{"formula": "Ni3PbS2", "sg": "#166", "xc": "r2SCAN", "formation energy [eV/atom]": -0.2}
{"formula": "Rh5Sc3B2", "sg": "#127", "xc": "r2SCAN", "formation energy [eV/atom]": -0.9}